wurtzite SiGe in P63mc was studied in optB86b-vdW, where its heat of formation equals 0.05 eV/atom.
pyrochlore lutetium hafnate was studied in r²SCAN+rVV10, where its average volume per atom equals 12.5 Å³/atom.
Within r²SCAN+rVV10, BaMg4Si3 in No. 123 is found to have an electronic density of states near the Fermi level (within about 0.2 eV) of 0.109 states/eV per atom, a shear modulus (VRH average) of 48.11 GPa, an aggregate Young's modulus Y (VRH) of 112.4 GPa, an elastic constant C11 of 119.7 GPa, an elastic constant C12 of 23.62 GPa and an elastic constant C13 of 28.00 GPa.
Ba2Sm2Fe4O11 in Cmmm was studied in PBE+U, where its heat of formation equals -2.59 eV/atom.
MoSeTe in P-6m2 was studied in LDA, where its effective mass of electrons equals 0.72 mₑ.
Within PBEsol, MgIr2O4 in Fd-3m (+1% biaxial strain in the (001) plane) is found to have an average volume per atom of 11.7 Å³/atom.
In3GaP4 in Cmmm was studied in PBEsol, where its average volume per atom equals 19.4 Å³/atom.
Within rev-vdW-DF2, Tl2GeCl3I3 in No. 160 is found to have an average volume per atom of 32.5 Å³/atom.
Within PBEsol, RuCo2NiSi8 in No. 8 (-1% uniaxial strain along [001]) is found to have an average volume per atom of 13.2 Å³/atom.
ordered Ga0.5Al0.5P in No. 156 (P3m1 order with 12% unlike pairs) was studied in r²SCAN, where its energy per atom referenced to the P3m1-ordered phase with 38% unlike pairs equals -1.013 meV atom⁻¹.
Within r²SCAN+D3(BJ)-ATM, sulfur (S) in No. 152 is found to have an incompressibility of 16 GPa. Experiment gives S (orthorhombic, Fddd) a bulk modulus of 7.7 GPa.
NiCu in No. 187 (-2% biaxial strain in the (0001) plane) was studied in PBEsol (remark: doubtful), where its average volume per atom equals 10.6 Å³/atom.
Within GW (G0W0 from PBE), InAlO3 in No. 194 (on the lattice of InGaO3) is found to have a calculated lowest direct band-gap energy E_dir of 3.813 eV.
Within LDA, hafnium ditelluride (HfTe2) in No. 164 (+2.4% uniaxial strain along [0001]) (remark: without LO-TO splitting) is found to have a highest-frequency Γ mode without LO–TO splitting of 183 1/cm.
3C-silicon carbide in No. 216 was studied in r²SCAN, where its incompressibility equals 227 GPa. Experimentally, it has a bulk modulus of 224 GPa (β (cubic)).
Within PBEsol, hcp copper in No. 194 (remark: doubtful: it includes the strain energy of another functional's geometry) is found to have a total energy with respect to the face-centered cubic phase of 9.19 meV atom⁻¹.
Within MACE-MPA-0 (machine-learned potential), ordered Zr0.75Ti0.25Se2 in No. 121 is found to have an average volume per atom of 24.2 Å³/atom.
simple cubic tin was studied in optB86b-vdW (remark: doubtful), where its electronic density of states near the Fermi level (within about 0.4 eV) equals 0.570 states/eV per atom.
SiSn in Cm (-1% biaxial strain in the (001) plane) was studied in PBE0, where its calculated lowest direct band-gap energy E_dir equals 1.084 eV.
ScYAl2O6 in R32 (at 4.5 GPa) was studied in PBEsol, where its lattice parameter a equals 5.160 Å, its unit-cell parameter c equals 12.41 Å, its mass density equals 4.939 g/cc, its mean nearest-neighbour distance equals 1.918 Å, its shortest bond length from Al to its first coordination sphere equals 1.854 Å and its longest Al bond length in the first coordination shell equals 1.890 Å.
Within PBE, ordered CdS0.5Se0.5 in No. 156 is found to have a lattice parameter a of 4.291 Å, a unit-cell parameter c of 7.007 Å, a mass density of 4.992 g/cc, a mean nearest-neighbour distance of 2.600 Å, a shortest bond length from Cd to its first coordination sphere of 2.572 Å and a longest Cd bond length in the first coordination shell of 2.689 Å.
TiMo3N2 in Imm2 (+2% biaxial strain in the (001) plane) was studied in PET-MAD-S 1.6 (machine-learned potential), where its total energy per atom referenced to zero strain equals 12.34 meV atom⁻¹ and its mean biaxial stress (tension positive) equals 7.889 GPa.
AuAlSe2 in No. 156 (on the lattice of AuGaSe2) was studied in PBE+D3(BJ)+SOC, where its electronic density of states near the Fermi level (within about 0.2 eV) equals 0.194 states/eV per atom and its average electron speed at the Fermi level equals 3.131 10⁵ m/s.
ordered Rb0.5K0.5CaF3 in No. 225 was studied in PBE (remark: doubtful), where its harmonic mean of the directional hole effective masses equals 3.751 mₑ.